According to RPBE//r2SCAN+rVV10, the reaction O-H* + Mo(C6H6)2 → O-Mo(C6H6)(C6H6·H)* on TiN(111) terminated by a full O overlayer where the next N plane would sit, with one H per three O (surface cell area 0.93 nm²) (remark: r2SCAN+rVV10 missed its lab check on barriers; a lower path may exist; the path was followed in a higher electronic state) has a surface reaction barrier starting from the adsorbed state of 2.39 eV.

According to transition-state theory on HSE06-D3(BJ)//r2SCAN+rVV10, the reaction O-H* + InCp → O-In* + CpH (InCp = (cyclopentadienyl)indium) at a full inhibitor layer of (dimethylamino)trimethylsilane (bound by SiMe3(NMe2) + H* → SiC3H9* + C2H7N; 2.5 per nm²), less one molecule per cell, on amorphous HfO$_2$ with 6.7 OH/nm² (supercell area 1.19 nm², p$_{gas}$ = 10 Pa) (remark: not checked against measurements; one patch of a glass that a learned potential made; with estimated vibrations) has an Arrhenius activation energy at 250 °C, relative to the adsorbed state of 0.77 eV, a common logarithm of the forward reaction rate coefficient (per second, from the adsorbed state) at 250 °C of 5.3, a log10(k$_{rev}$/s⁻¹) at 250 °C of 7.6, an Arrhenius activation energy for desorption of the gaseous product at 250 °C of 0.41 eV, a base-10 logarithm of the product desorption rate constant in s⁻¹ at 250 °C of 12.0 and a log10 of the reaction probability per impingement at T = 250 °C of -3.1.